DFT results

Task: estimate the r²SCAN+rVV10 with HSE06 band edges result for AgAlSe₂(101) deposited on Rh₂S₃(100).
Answer: valence offset (film less substrate) -0.40 eV and conduction offset (film less substrate) 0.77 eV

Task: estimate the r²SCAN+rVV10 with HSE06 band edges result for Ta₂O₅(100) deposited on Zn₂PN₃(100).
Answer: valence offset (film less substrate) -1.44 eV and conduction offset (film less substrate) -0.96 eV

Task: estimate the r²SCAN+rVV10 with HSE06 band edges result for Ca₃BiN(110) deposited on SiC₂N₄(110).
Answer: valence offset (film less substrate) 2.84 eV and conduction offset (film less substrate) -2.02 eV

Q: What does r²SCAN+rVV10 with HSE06 band edges give for Pnnm In4Se3(010) on I-42m Cu2ZnSiTe4(001)?
A: The valence offset (film less substrate) is -0.20 eV and the conduction offset (film less substrate) is -0.45 eV.

Q: What does r²SCAN+rVV10 with HSE06 band edges give for BaTiF₆(01-12) deposited on CrSBr(001)?
A: The valence offset (film less substrate) is -3.33 eV and the conduction offset (film less substrate) is 1.58 eV.

Q: What does r²SCAN+rVV10 with HSE06 band edges give for La₃TaO₇(001) deposited on ZrCoBi(110)?
A: The valence offset (film less substrate) is -2.84 eV and the conduction offset (film less substrate) is 0.80 eV.

Task: estimate the r²SCAN+rVV10 with HSE06 band edges result for C2/c Ta2O5(100) on R-3m Sr3V2O8(0001).
Answer: valence offset (film less substrate) -0.31 eV and conduction offset (film less substrate) -0.85 eV

Q: What does r²SCAN+rVV10 with HSE06 band edges give for P63/mmc BN(0001) on P212121 BaSiO3(001)?
A: The valence offset (film less substrate) is 1.09 eV and the conduction offset (film less substrate) is 0.15 eV.

Q: What does r²SCAN+rVV10 with HSE06 band edges give for Pbca PdS2(001) on P-4m2 InGaP2(001) [zincblende (100)]?
A: The valence offset (film less substrate) is -0.31 eV and the conduction offset (film less substrate) is -1.18 eV.

Task: estimate the r²SCAN+rVV10 with HSE06 band edges result for BaO₂(001) deposited on rhombohedral Ga₂O₃(10-11).
Answer: valence offset (film less substrate) 2.01 eV and conduction offset (film less substrate) 1.23 eV

Task: estimate the r²SCAN+rVV10 with HSE06 band edges result for C2/c Ta2O5(100) on Fdd2 PtF4(100).
Answer: valence offset (film less substrate) -0.27 eV and conduction offset (film less substrate) 1.11 eV

Q: What does r²SCAN+rVV10 with HSE06 band edges give for Ta₃N₅(110) deposited on AlGaN₂(100) [wurtzite (11-20)]?
A: The valence offset (film less substrate) is 0.21 eV and the conduction offset (film less substrate) is -1.94 eV.

Task: estimate the r²SCAN+rVV10 with dielectric-dependent hybrid r²SCAN band edges result for I-42d CdSnAs2(100) on I-42d ZnSnAs2(100), fit 3 (remark: not checked against measurements).
Answer: valence offset (film less substrate) -0.04 eV and conduction offset (film less substrate) -0.48 eV

Q: What does r²SCAN+rVV10 with HSE06 band edges give for BeS(110) deposited on MgAl₂O₄(110)?
A: The valence offset (film less substrate) is 2.05 eV and the conduction offset (film less substrate) is -1.14 eV.

Q: What does r²SCAN+rVV10 with HSE06 band edges give for R-3m RbDyO2(10-14) on Pca21 HfO2(110) (remark: 4f levels left out)?
A: The valence offset (film less substrate) is 0.91 eV and the conduction offset (film less substrate) is -0.09 eV.

Q: What does r²SCAN+rVV10 with HSE06 band edges give for PrAlO₃(10-14) deposited on TmNiSb(110) (remark: 4f levels left out)?
A: The valence offset (film less substrate) is -4.34 eV and the conduction offset (film less substrate) is 0.72 eV.

Task: estimate the r²SCAN+rVV10 result for AgGaSe₂(101) deposited on AgInS₂(101) (remark: not checked against measurements).
Answer: valence offset (film less substrate) 0.25 eV and conduction offset (film less substrate) 0.28 eV

Q: What does r²SCAN+rVV10 with HSE06 band edges give for PtO₂(110) deposited on In₂Si₂O₇(010)?
A: The valence offset (film less substrate) is 1.12 eV and the conduction offset (film less substrate) is -1.54 eV.

Q: What does r²SCAN+rVV10 with HSE06 band edges give for Cu₃TaTe₄(110) deposited on InAs(110)?
A: The valence offset (film less substrate) is 0.23 eV and the conduction offset (film less substrate) is 1.57 eV.

Q: What does r²SCAN+rVV10 with dielectric-dependent hybrid r²SCAN band edges give for GaP(100) deposited on ZnGeP₂(100), lattice match 3 (remark: not checked against measurements)?
A: The valence offset (film less substrate) is -0.16 eV and the conduction offset (film less substrate) is 0.27 eV.

Task: estimate the r²SCAN+rVV10 with HSE06 band edges result for CsAu(110) deposited on GaSb(110).
Answer: valence offset (film less substrate) -1.23 eV and conduction offset (film less substrate) -0.77 eV

Task: estimate the r²SCAN+rVV10 with HSE06 band edges result for cubic HfO₂(110) deposited on InGaP₂(100) [zincblende (110)].
Answer: valence offset (film less substrate) -2.22 eV and conduction offset (film less substrate) 1.43 eV

Task: estimate the r²SCAN+rVV10 result for MgGeAs₂(001) deposited on ZnTe(100) (remark: not checked against measurements).
Answer: valence offset (film less substrate) -0.47 eV and conduction offset (film less substrate) -0.83 eV

Q: What does r²SCAN+rVV10 with HSE06 band edges give for CdAs₂O₆(10-10) deposited on InSe(0001) (P-6m2)?
A: The valence offset (film less substrate) is -3.73 eV and the conduction offset (film less substrate) is -0.61 eV.

Task: estimate the r²SCAN+rVV10 with HSE06 band edges result for CuAlTe₂(110) deposited on MoSe₂(0001).
Answer: valence offset (film less substrate) -0.02 eV and conduction offset (film less substrate) 0.69 eV

Q: What does r²SCAN+rVV10 with HSE06 band edges give for ZnTe(110) deposited on Sr₂GeSe₄(100)?
A: The valence offset (film less substrate) is 0.85 eV and the conduction offset (film less substrate) is 0.25 eV.

Q: What does r²SCAN+rVV10 with HSE06 band edges give for P63mc InN(0001)A on P63/mmc YSF(0001)?
A: The valence offset (film less substrate) is 0.63 eV and the conduction offset (film less substrate) is -2.21 eV.

Task: estimate the r²SCAN+rVV10 with dielectric-dependent hybrid r²SCAN band edges result for F-43m CuBr(100) on I-42d MgGeP2(001) (remark: this method missed its lab check).
Answer: valence offset (film less substrate) 0.45 eV and conduction offset (film less substrate) 0.86 eV

Q: What does r²SCAN+rVV10 with HSE06 band edges give for PbSe(100) deposited on CaMg₂N₂(0001)?
A: The valence offset (film less substrate) is 0.20 eV.

Q: What does r²SCAN+rVV10 with HSE06 band edges give for AlGaAs₂(112) [zincblende (110)] deposited on CdZnTe₂(100) [zincblende (110)]?
A: The valence offset (film less substrate) is 0.12 eV and the conduction offset (film less substrate) is 0.34 eV.

Q: What does r²SCAN+rVV10 with HSE06 band edges give for CaH₂(011) deposited on AgCl(100)?
A: The valence offset (film less substrate) is 0.01 eV and the conduction offset (film less substrate) is 1.78 eV.

Task: estimate the r²SCAN+rVV10 with HSE06 band edges result for SrTiO₃(110) deposited on GaGeTe(0001).
Answer: valence offset (film less substrate) -2.31 eV and conduction offset (film less substrate) 0.22 eV